{"formula": "MoO2Cl2 on bare (11-20)-oriented 4H-SiC", "case": "adsorbed as the whole molecule, 0.93 per square nanometre", "xc": "RPBE-D3//r²SCAN+rVV10", "remark": "the same calculation in r2SCAN+rVV10 missed its lab check; partly dissociated, with a bond stretched by over 18%", "adsorption energy (negative if bound) [eV]": -4.16}
{"formula": "adsorbed N2 on clean MgO(100)", "case": "adsorbed as the whole molecule, 0.71 per square nanometre", "xc": "r²SCAN+rVV10", "adsorption energy (negative if bound) [eV]": -0.20}
{"formula": "NH2 adsorbed on Ge(111)-(1×1)-Cl with monolayer Cl termination of the top Ge atoms", "case": "adsorbed as the whole molecule, 0.80 per square nanometre", "xc": "RPBE-D3//r²SCAN+rVV10", "remark": "not checked against measurements; distant slab atoms move, so it may depend on the cell's size", "adsorption energy (negative if bound) [eV]": -0.79}
{"formula": "Ru(C6H6)(chd) adsorbed on Ru(10-15) precovered with 5.9 NH per nm²", "case": "1.69 nm² cell, chd: 1,3-cyclohexadiene", "xc": "rev-vdW-DF2", "remark": "this method missed its lab check on clean surfaces; the layer rearranges into a higher form than its reference, and a lower one may exist; the search may have missed a lower arrangement of the layer", "adsorption energy E_ads (negative = bound) [eV]": -2.08}
{"formula": "SiMe4 adsorbed on fluorinated bixbyite In2O3(111), with 3.4 bridging F per nm²", "case": "adsorbed as the whole molecule, 0.56 per square nanometre", "xc": "HSE06-D3//r²SCAN+rVV10", "remark": "not checked against measurements", "adsorption energy (negative if bound) [eV]": -0.79}
{"formula": "W(NtBu)2(NMe2)2 adsorbed on fluorinated rutile SnO2(110), with 4.7 terminal F and 4.7 bridging F per nm²", "case": "coverage 0.58 per nm², intact", "xc": "RPBE-D3//r²SCAN+rVV10", "remark": "not checked against measurements; its spin isn't that in which it was relaxed; the gap nearly closes, so it's sensitive to the cell and method; depends on the slab's thickness", "adsorption energy (negative if bound) [eV]": -2.17}
{"formula": "SiMe2(NMe2)2 adsorbed on bare In0.5Ga0.5As(110)", "case": "adsorbed as the whole molecule, 0.69 per square nanometre", "xc": "r²SCAN+rVV10", "remark": "this method missed its lab check; the alloy is an ordered stand-in", "adsorption energy (negative if bound) [eV]": -1.21}
{"formula": "SiCl4* on Si-terminated TaSi2(10-12) precovered by CH3O* at 6.5 nm⁻²", "case": "surface cell area 1.53 nm²", "xc": "rev-vdW-DF2", "remark": "this method missed its lab check on clean surfaces", "adsorption energy E_ads (negative = bound) [eV]": -0.31, "change in E_ads with respect to the pristine surface (positive = less strongly bound) [eV]": 0.11}